{"compound": "YMg2N", "space_group": "R-3m", "method": "PET-OMat-S (machine-learned potential)", "formation enthalpy [eV/atom]": -0.31}